## Zr2Se2S in C2/m, (131) surface
r²SCAN results
E_surf: 0.58 J/m2

## Lu2Fe3Al in #166
r²SCAN results
magnetic moment per atom: 0.00 μB/atom